First-principles data

crystal	space group	case	functional	result
Co2NiAl4	R3m	(11-20) surface, 4.1 Å film	PBEsol+DMFT	largest screened d-shell local moment in the paramagnetic phase 0.999 μ_B; largest equal-time local magnetic moment of any d shell 1.586 μ_B; mass enhancement factor 2.863
B5P3AsSb	R3m	Si substituting for P (site 3 of 3), 1 in 12	DFT (PBEsol)	substitution energy 1.06 eV